Calculated properties

SnRbCsTeS2 (C2/m, No. 12) was studied in r²SCAN, where its non-SOC r2SCAN band gap equals 2.07 eV.